a-InGaZnO$_{4}$, O vacancy (charge +1; the missing O was bonded to 3 In and 1 Ga; nearest metals In at 2.1 Å, In at 2.3 Å, Ga at 2.3 Å, In at 2.5 Å and Ga at 3.4 Å)
functional: HSE06 on r2SCAN geometries
remark: not checked against measurements; a learned potential made the glass; it may ionize in a larger cell; this form is never the stable one in HSE06
In, Ga and H hyperfine-induced ESR width (SD of the full spectrum about its centre): 204.4 mT
standard deviation of the full EPR spectrum due to In, Ga and H hyperfine splittings excluding the largest-contributing nucleus: 129.2 mT
PR_spin (fraction of cell, ≈170 atoms): 0.141

a-GaZnO (Ga:Zn = 2:1), O vacancy (charge +1)
functional: r²SCAN
remark: not checked against measurements; a learned potential made the glass; such forms are almost never the stable ones; some sites may ionize in a larger cell
total In, Ga and H hyperfine broadening of the ESR signal (1σ), average of 24 sites: 80.8 mT
σ of the entire EPR pattern (In, Ga and H hfs), min of 24 sites: 26.0 mT
maximum standard deviation of the full EPR spectrum due to In, Ga and H hyperfine coupling among 24 sites: 134.1 mT
SD (1σ) of the rms width of the whole EPR hyperfine pattern (In, Ga and H nuclei, 24 sites): 28.8 mT

a-InGaO (In:Ga = 3:1), O vacancy (charge +1; the missing O was bonded to 1 In and 2 Ga; nearest metals Ga at 1.7 Å, In at 2.1 Å, Ga at 2.1 Å, Ga at 3.2 Å and In at 3.2 Å)
functional: r²SCAN
remark: not checked against measurements; a learned potential made the glass; this form is never the stable one in HSE06
In, Ga and H hyperfine-induced ESR width (SD of the full spectrum about its centre): 76.2 mT
standard deviation of the full EPR spectrum due to In, Ga and H hyperfine splittings excluding the largest-contributing nucleus: 50.2 mT
PR_spin (fraction of cell, ≈180 atoms): 0.048

amorphous In-Ga-Zn oxide (In:Ga:Zn = 4:2:3), O vacancy (charge +1; the missing O was bonded to 2 In and 1 Ga; nearest metals Ga at 1.7 Å, In at 2.0 Å, In at 2.1 Å, In at 3.1 Å and Ga at 3.2 Å)
functional: LAK on r2SCAN geometries
remark: not checked against measurements; a learned potential made the glass; this form is never the stable one in HSE06
In, Ga and H hyperfine-induced ESR width (SD of the full spectrum about its centre): 112.7 mT
standard deviation of the full EPR spectrum due to In, Ga and H hyperfine splittings excluding the largest-contributing nucleus: 63.8 mT
PR_spin (fraction of cell, ≈170 atoms): 0.088

a-InZnO (In:Zn = 1:3), O vacancy holding two H (charge +1; with a neutral H atom or a hole on O)
functional: LAK on r2SCAN geometries
remark: not checked against measurements; a learned potential made the glass; such forms are almost never the stable ones; some sites aren't minima in HSE06; some sites ionize in HSE06
total In, Ga and H hyperfine broadening of the ESR signal (1σ), average of 4 sites: 10.5 mT
σ of the entire EPR pattern (In, Ga and H hfs), min of 4 sites: 7.7 mT
maximum standard deviation of the full EPR spectrum due to In, Ga and H hyperfine coupling among 4 sites: 12.9 mT
SD (1σ) of the rms width of the whole EPR hyperfine pattern (In, Ga and H nuclei, 4 sites): 2.4 mT

a-In–Ga–Zn–O with cation ratio In:Ga:Zn = 2:3:1, O vacancy (charge +1; the missing O was bonded to 2 In and 2 Ga; nearest metals Ga at 1.9 Å, In at 2.3 Å, Ga at 2.5 Å, In at 2.8 Å and In at 3.6 Å)
functional: HSE06 on r2SCAN geometries
remark: not checked against measurements; a learned potential made the glass; it may ionize in a larger cell; this form is never the stable one in HSE06
In, Ga and H hyperfine-induced ESR width (SD of the full spectrum about its centre): 80.4 mT
standard deviation of the full EPR spectrum due to In, Ga and H hyperfine splittings excluding the largest-contributing nucleus: 38.7 mT
PR_spin (fraction of cell, ≈170 atoms): 0.034

amorphous In-Zn oxide (In:Zn = 1:5), O vacancy (charge +1; the missing O was bonded to 3 In; nearest metals In at 2.0 Å, In at 2.0 Å, In at 2.2 Å, Zn at 3.2 Å and Zn at 3.2 Å)
functional: LAK on r2SCAN geometries
remark: not checked against measurements; a learned potential made the glass; it may ionize in a larger cell; this form is never the stable one in HSE06
In, Ga and H hyperfine-induced ESR width (SD of the full spectrum about its centre): 237.9 mT
standard deviation of the full EPR spectrum due to In, Ga and H hyperfine splittings excluding the largest-contributing nucleus: 40.8 mT
PR_spin (fraction of cell, ≈150 atoms): 0.079

a-GaZnO (Ga:Zn = 5:1), O vacancy holding one H (charge 0; as H on metal; the missing O was bonded to 3 Ga; nearest metals Ga at 1.3 Å, Ga at 1.7 Å, Ga at 2.8 Å, Ga at 3.3 Å and Ga at 3.5 Å)
functional: r²SCAN
remark: not checked against measurements; a learned potential made the glass; this form is never the stable one in HSE06
In, Ga and H hyperfine-induced ESR width (SD of the full spectrum about its centre): 80.6 mT
standard deviation of the full EPR spectrum due to In, Ga and H hyperfine splittings excluding the largest-contributing nucleus: 40.6 mT
PR_spin (fraction of cell, ≈170 atoms): 0.050